When HF₂⁻ attack on a GeH₃-SnH₃ cluster representing GeSn with Ge–Sn bond rupture in aqueous medium (adduct-free direct pathway, 1 M etchant, 3 added explicit waters) is calculated with ωB97M-V/C-PCM//B3LYP-D4 (remark: this method missed its lab check), the reactant-complex free energy at 25 °C, referenced to the free reactants is 40.0 kJ/mol, the Gibbs energy of the first intermediate relative to the separated reactants (with the bond broken and a new group on the center, 25 °C) is 113.0 kJ/mol, the ΔG(separated reactants → Int2) at 25 °C, with the bond cleaved and a new substituent on the central atom is 109.5 kJ/mol, the ΔG‡ for H transfer via TS3 measured from the separated reactants at 25 °C is 116.0 kJ/mol and the Gibbs free energy of the product complex relative to the separated reactants at 25 °C is 48.6 kJ/mol.
When aqueous Si–N bond cleavage by H₃PO₄ at a SiF-NH corner site of the Si₄(NH)₆ cage model of silicon nitride (other corners H-terminated) (associative pathway, 3 additional explicit waters, etchant concentration 1 mol/L) is calculated with PBE0-D3(BJ)/SMD//B3LYP-D4 (remark: this method missed its lab check), the reactant-complex free energy at 25 °C, referenced to the free reactants is -5.6 kJ/mol, the G_rel of the 1st TS (forming Si–O bond, 25 °C, zero at separated reactants) is 22.3 kJ/mol, the relative Gibbs energy of intermediate 1 (adduct, 25 °C, separated reactants = 0) is -24.0 kJ/mol, the Gibbs free energy change from the separated reactants to the second intermediate, an adduct, at 25 °C is -28.0 kJ/mol and the Gibbs free energy of the product complex relative to the separated reactants at 25 °C is -132.3 kJ/mol.
We ran r2SCAN-D4/SMD//B3LYP-D4 on Si–H oxidation in Si(GeH₃)(OH)₂–H (SiGe model cluster) by HO₂⁻(aq) (microsolvated by 3 additional H2O, c(etchant) = 1 mol/L, oxidation in multiple steps) (remark: this method missed its lab check) and found that its reactant-complex free energy at 25 °C, referenced to the free reactants is -19.5 kJ/mol, its G_rel of the 1st TS (forming Si–O bond, 25 °C, zero at separated reactants) is 13.1 kJ/mol, its Gibbs energy of the addition intermediate at 25 °C measured from the isolated reactants is -7.2 kJ/mol, its TS2 free energy at 25 °C referenced to infinitely separated reactants (H-O bond making, Si-H and O-O bond breaking) is 2.3 kJ/mol and its Gibbs free energy of the product complex relative to the separated reactants at 25 °C is -462.6 kJ/mol.
We ran PBE0-D3(BJ)/SMD//B3LYP-D4 on the oxidation of the Si-Si bond in the silicon cluster model SiH(OH)₂-SiH₃ by H₂O₂ in aqueous solution (microsolvated by 3 additional H2O, c(etchant) = 1 mol/L, oxidation in multiple steps) (remark: this method missed its lab check) and found that its reactant-complex free energy at 25 °C, referenced to the free reactants is 12.8 kJ/mol, its ΔG‡(TS1) relative to separated reactants (Si–O formation + 3 H transfers, 25 °C) is 68.9 kJ/mol, its Gibbs energy of the addition intermediate at 25 °C measured from the isolated reactants is 42.1 kJ/mol, its relative free energy ΔG of transition state 2 (2 H transfers accompanying Si–O formation and rupture of Si–Si and O–O) at 25 °C with the separated reactants taken as zero is 81.4 kJ/mol and its Gibbs free energy of the product complex relative to the separated reactants at 25 °C is -517.8 kJ/mol.